Calculated properties

| Formula | Case | Functional | Remark | Result |
|---|---|---|---|---|
| clean NiSi(010) surface (indexed in Pnma with b as the shortest axis) | P atom (bonded to 3 Cl, and to 2 Si of the surface) of intact adsorbed PCl3, 0.89 nm⁻² coverage | r²SCAN ΔSCF on r²SCAN+rVV10 geometries | not checked against measurements; the thin slab distorts; the surface is metastable, as it has a lower form; at best metastable, as a reacted form is lower | work-function-corrected P 2p3/2 binding energy shift vs. P with 3 bonded Cl neighbours in PCl3 vapour (Φ of the adsorbate-free surface added) -4.17 eV; P 2p3/2 binding-energy shift excluding final-state relaxation, with the pre-adsorption surface work function added (reference: P bonded to 3 Cl in gas-phase PCl3) -0.57 eV; final-state (FS) term of the P 2p3/2 CLS (ref. P bound to 3 Cl in PCl3 gas, adsorbate-free surface WF added) -3.60 eV |
| clean Ru(0001) surface | P atom (bonded to 3 O and C) of intact adsorbed BuPO3H2, 0.63 nm⁻² coverage | r²SCAN ΔSCF on r²SCAN+rVV10 geometries | not checked against measurements | core-level P 2p3/2 binding-energy shift (relative to P bonded to 3 O and C in gaseous BuPO3H2, after adding the adsorbate-free surface's work function) -0.28 eV; initial-state part of the P 2p3/2 shift (relative to P bonded to 3 O and C in gaseous BuPO3H2, after adding the adsorbate-free surface's work function) 1.83 eV; final-state (screening) part of the P 2p3/2 shift (relative to P bonded to 3 O and C in gaseous BuPO3H2, after adding the adsorbate-free surface's work function) -2.11 eV |